{"formula": "ScFe2SiC", "sg": "Cmcm", "xc": "r2SCAN meta-GGA", "formation energy [eV per atom]": -0.42}
{"formula": "Sc3ZnO", "sg": "Pm-3m", "xc": "r2SCAN meta-GGA", "formation energy [eV per atom]": -1.52}
{"formula": "AlNiHf", "sg": "#189", "xc": "r2SCAN meta-GGA", "formation energy [eV per atom]": -0.67}
{"formula": "silicon dioxide", "sg": "#169", "xc": "r2SCAN meta-GGA", "formation energy [eV per atom]": -3.01, "experiment": "SiO2 (α quartz, P3121): formation enthalpy -911 kJ/mol (298.15 K)"}
{"formula": "Ni2Re7Ti9", "sg": "#162", "xc": "r2SCAN meta-GGA", "formation energy [eV per atom]": -0.44}
{"formula": "VTa2TiC2", "sg": "#156", "xc": "r2SCAN meta-GGA", "formation energy [eV per atom]": -0.63}
{"formula": "RhHf2Li", "sg": "#225", "xc": "DFT (PBEsol)", "formation energy [eV per atom]": -0.32}
{"formula": "Al2PtNi4Ti", "sg": "#139", "xc": "r2SCAN meta-GGA", "formation energy [eV per atom]": -0.65}
{"formula": "Hg3Ti3B4", "sg": "#164", "xc": "r2SCAN meta-GGA", "formation energy [eV per atom]": -0.66}
{"formula": "NiTa3B5", "sg": "#190", "xc": "r2SCAN meta-GGA", "formation energy [eV per atom]": -0.72}
{"formula": "CrB-type scandium monosilicide", "xc": "r2SCAN meta-GGA", "formation energy [eV per atom]": -0.87}
{"formula": "MoTi3N", "sg": "#221", "xc": "r2SCAN meta-GGA", "formation energy [eV per atom]": -0.79}
{"formula": "Ga5Tl3O12", "sg": "#7", "xc": "r2SCAN+rVV10", "formation energy [eV per atom]": -1.61}
{"formula": "Cu2Zr2Lu2O", "sg": "#139", "xc": "r2SCAN meta-GGA", "formation energy [eV per atom]": -0.98}
{"formula": "Re4Ta3Zr", "sg": "#123", "xc": "r2SCAN meta-GGA", "formation energy [eV per atom]": -0.45}
{"formula": "SnNb10Ta2C4P7", "sg": "#187", "xc": "r2SCAN meta-GGA", "formation energy [eV per atom]": -0.90}
{"formula": "VW3C4", "sg": "P63/mmc", "xc": "r2SCAN meta-GGA", "formation energy [eV per atom]": -0.23}
{"formula": "Au2Ca4O9", "sg": "#165", "xc": "r2SCAN meta-GGA", "formation energy [eV per atom]": -1.69}
{"formula": "AlLu", "sg": "#221", "xc": "r2SCAN meta-GGA", "formation energy [eV per atom]": -0.41}
{"formula": "Os2ZrSc", "sg": "#123", "xc": "r2SCAN meta-GGA", "formation energy [eV per atom]": -0.55}
{"formula": "Ta2Nb2P3S", "sg": "P-6m2", "xc": "r2SCAN meta-GGA", "formation energy [eV per atom]": -1.06}
{"formula": "TeO3", "sg": "Pnnm", "xc": "r2SCAN+rVV10", "formation energy [eV per atom]": -0.97, "experiment": "TeO3 (R-3c): formation enthalpy -348 kJ/mol (298 K)"}
{"formula": "GaW2Zr3C4", "sg": "#194", "xc": "r2SCAN meta-GGA", "formation energy [eV per atom]": -0.58}
{"formula": "BeGeN2", "sg": "R3m", "xc": "r2SCAN+rVV10", "formation energy [eV per atom]": -0.66}
{"formula": "CoTa6B2", "sg": "#189", "xc": "r2SCAN meta-GGA", "formation energy [eV per atom]": -0.23}
{"formula": "low-temperature tetragonal Ti2MgO4", "xc": "r2SCAN meta-GGA", "formation energy [eV per atom]": -3.12}
{"formula": "CoTa8Si3", "sg": "#67", "xc": "r2SCAN meta-GGA", "formation energy [eV per atom]": -0.50}
{"formula": "Ca3Hf2O7", "sg": "Cmc21", "xc": "r2SCAN meta-GGA", "formation energy [eV per atom]": -3.56}
{"formula": "Bi3Ca4Sb", "sg": "#156", "xc": "DFT (PBEsol)", "formation energy [eV per atom]": -0.83}
{"formula": "Pd5Mg2P2", "sg": "#123", "xc": "DFT (PBEsol)", "formation energy [eV per atom]": -0.70}
{"formula": "V2Re2C", "sg": "P-3m1", "xc": "r2SCAN meta-GGA", "formation energy [eV per atom]": -0.32}
{"formula": "WZrSi", "sg": "#129", "xc": "r2SCAN meta-GGA", "formation energy [eV per atom]": -0.58}